First-principles data

Within r2SCAN ΔSCF on r2SCAN+rVV10 geometries, a Cl atom (bonded to Ta) of intact adsorbed TaCl5 on clean (110)-oriented RuAl surface (coverage 1.00 per nm²) (remark: not checked against measurements; at best metastable, as a reacted form is lower; a charge-transfer final state, so the main line may lie higher) is found to have a core-level Cl 2p3/2 binding-energy shift (relative to Cl bonded to Ta in gaseous TaCl5, a mean over 5 such atoms, after adding the adsorbate-free surface's work function) of -3.64 eV and a final-state (screening) part of the Cl 2p3/2 shift (relative to Cl bonded to Ta in gaseous TaCl5, a mean over 5 such atoms, after adding the adsorbate-free surface's work function) of -2.02 eV.
Within r2SCAN ΔSCF on r2SCAN+rVV10 geometries, a Cl atom (in Cl4MoO; bonded to Mo, and to Ta of the surface; one of 3 alike) of reacted MoOCl4 (split into Cl4Mo (on N and Ta) and O (on Ta)) on bare, distorted (100) surface of cubic TaN (coverage 0.65 per nm²) (remark: not checked against measurements; the thin slab distorts; the surface is metastable, as it has a lower form; the slab is probably too thin, so it may be 0.4 eV off; other products may be lower) is found to have a core-level Cl 2p3/2 binding-energy shift (relative to Cl bonded to Mo in gaseous MoOCl4, after adding the adsorbate-free surface's work function) of -3.35 eV, an initial-state part of the Cl 2p3/2 shift (relative to Cl bonded to Mo in gaseous MoOCl4, after adding the adsorbate-free surface's work function) of -1.33 eV and a final-state (screening) part of the Cl 2p3/2 shift (relative to Cl bonded to Mo in gaseous MoOCl4, after adding the adsorbate-free surface's work function) of -2.02 eV.
Within HSE06 ΔSCF on r2SCAN+rVV10 geometries, a Cl atom (in Cl4Ta; bonded to Ta, and to Ga of the surface; Cl-Ta 2.71 Å, Cl-surface Ga 2.26 Å) of reacted TaCl5 (split into Cl4Ta (on Ga and O) and Cl (on Ga)) on bare β-Ga2O3(010) (coverage 0.73 per nm²) (remark: not checked against measurements; the surface is metastable, as it has a lower form; other products may be lower) is found to have a core-level Cl 2p3/2 binding-energy shift (relative to Cl bonded to Ta in gaseous TaCl5, a mean over 5 such atoms) of -1.05 eV.
A Cl atom (in ClMoO2; bonded to Mo) of the adsorbed product of the step MoO2Cl2 → MoO2Cl* + Cl* on p(2×1)-O/Mo(110) (0.5 ML, threefold hollow) (coverage 0.89 per nm²) was studied in RPBE ΔSCF on r2SCAN+rVV10 geometries (remark: not checked against measurements; the product may have lower forms), where its core-level Cl 2p3/2 binding-energy shift (relative to Cl bonded to Mo in gaseous MoO2Cl2, after adding the adsorbate-free surface's work function) equals -3.35 eV.
A Cl atom (in CH3AlCl; bonded to Al) of reacted AlMe2Cl (split into CH3AlCl (on O) and C2H6 (with CH3 from the slab, with no bond to the surface)) on OCH3-terminated α-cristobalite SiO2(101) (4.9 OCH3/nm²) (coverage 0.61 per nm²) was studied in r2SCAN ΔSCF on r2SCAN+rVV10 geometries (remark: not checked against measurements; other products may be lower), where its core-level Cl 2p3/2 binding-energy shift (relative to Cl bonded to Al in gaseous AlMe2Cl) equals -2.04 eV, its initial-state part of the Cl 2p3/2 shift (relative to Cl bonded to Al in gaseous AlMe2Cl) equals -1.25 eV and its final-state (screening) part of the Cl 2p3/2 shift (relative to Cl bonded to Al in gaseous AlMe2Cl) equals -0.79 eV.
A Cl atom (in Cl4Ta; bonded to Ta; accepting an H bond from O; one of 2 alike) of reacted TaCl5 (split into Cl4Ta (on In and O) and Cl (on Ga)) on amorphous InGaZnO4 bearing 6.9 OH groups per square nanometer (coverage 0.86 per nm²) was studied in r2SCAN ΔSCF on r2SCAN+rVV10 geometries (remark: not checked against measurements; one small patch, and a learned potential made the glass; the surface is metastable, as it has a lower form; other products may be lower), where its core-level Cl 2p3/2 binding-energy shift (relative to Cl bonded to Ta in gaseous TaCl5, a mean over 5 such atoms) equals -2.44 eV, its initial-state part of the Cl 2p3/2 shift (relative to Cl bonded to Ta in gaseous TaCl5, a mean over 5 such atoms) equals -1.54 eV and its final-state (screening) part of the Cl 2p3/2 shift (relative to Cl bonded to Ta in gaseous TaCl5, a mean over 5 such atoms) equals -0.90 eV.
Within HSE06 ΔSCF on r2SCAN+rVV10 geometries, a Cl atom (in Cl3Hf; bonded to Hf; Cl-Hf 2.34 Å) of reacted HfCl4 (split into Cl3Hf (on Hf and O) and Cl (on Hf)) on bare amorphous HfO2 (coverage 0.84 per nm²) (remark: not checked against measurements; one small patch, and a learned potential made the glass; other products may be lower) is found to have a core-level Cl 2p3/2 binding-energy shift (relative to Cl bonded to Hf in gaseous HfCl4) of -2.10 eV.
Within r2SCAN ΔSCF on r2SCAN+rVV10 geometries, a Cl atom (bonded to Ta, and to Ti of the surface; one of 4 alike) of intact adsorbed TaCl5 on clean (100)-oriented TiN surface (coverage 0.86 per nm²) (remark: not checked against measurements) is found to have a core-level Cl 2p3/2 binding-energy shift (relative to Cl bonded to Ta in gaseous TaCl5, a mean over 5 such atoms, after adding the adsorbate-free surface's work function) of -3.95 eV, an initial-state part of the Cl 2p3/2 shift (relative to Cl bonded to Ta in gaseous TaCl5, a mean over 5 such atoms, after adding the adsorbate-free surface's work function) of -1.80 eV and a final-state (screening) part of the Cl 2p3/2 shift (relative to Cl bonded to Ta in gaseous TaCl5, a mean over 5 such atoms, after adding the adsorbate-free surface's work function) of -2.15 eV.